| Compound | Space group | Method | Result |
|---|---|---|---|
| Ba2USe2S2 | I4/mmm | r2SCAN+rVV10 | Re(ε) at 633 nm 7.0; imaginary relative permittivity (2nk) at 633 nm 0.34 |
| potassium europium manganese hydride KEuMnH6 | F-43m | r2SCAN meta-GGA | saturation magnetization 0.54 T |
| CaRh6SiP3 | P-6m2 | r2SCAN meta-GGA | calcium 3d density of states at the Fermi energy per eV per calcium atom 0.18; rhodium 4d density of states at the Fermi energy per eV per rhodium atom 0.57; silicon 3p density of states at the Fermi energy per eV per silicon atom 0.14; phosphorus 3p density of states at the Fermi energy per eV per phosphorus atom 0.27 |
| rubidium potassium aluminum chloride Rb2KAlCl6 | Fm-3m | r2SCAN+rVV10 shifted to the HSE06 gap | long-wavelength index of refraction 1.63; high-frequency relative permittivity 2.67; real refractive index (589 nm) 1.65; Abbe's number 51; energy at which direct absorption first reaches 1 per micrometre 6.71 eV; calculated absorption onset relative to the band gap 0.51 eV |
| intermetallic Ti4Ta2In | C2/m | r2SCAN meta-GGA | electric field gradient (EFG) V_zz at tantalum nuclei -6.20 ×10²¹ V/m²; electric field gradient asymmetry η at the tantalum nucleus 0.84; absolute value of the nuclear quadrupole coupling constant of tantalum 475 MHz; highest nuclear quadrupole resonance frequency of tantalum 94.0 MHz; electric field gradient (EFG) V_zz at indium nuclei 11.2 ×10²¹ V/m²; electric field gradient asymmetry η at the indium nucleus 0.16 |
| Dy5Si3C | P63/mcm | r2SCAN meta-GGA | reflectance at a wavelength of 450 nm 43 %; reflectance at a wavelength of 550 nm 47 %; reflectance at a wavelength of 633 nm 42 %; reflectance at a wavelength of 650 nm 41 % |
| GdMg3 | Fm-3m | r2SCAN meta-GGA | ΔE_f -0.10 eV per atom |
| Tl2HfI2Br4 | C2/m | r2SCAN+rVV10 shifted to the HSE06 gap | energy at which direct absorption first reaches 1 per micrometre 3.60 eV; calculated absorption onset relative to the band gap 0.09 eV; energy at which direct absorption first reaches 10 per micrometre 3.86 eV; α_direct at λ = 589 nm 0.00 per μm; ideal PCE at 0.5 μm absorber thickness (direct transitions only) 0.9 % |